1. Ag2CuPO4 (P1, #1), -0.8% uniaxial strain along [001]: hybrid DFT (HSE06) first-shell Ag bond distance (max.) 2.759 Å
2. C6H14AgN4O12 (P-1, #2), -1% biaxial strain in the (001) plane: r2SCAN+D3(BJ) first-shell Ag bond distance (max.) 2.170 Å, strain perpendicular to the (001) plane 0.909 %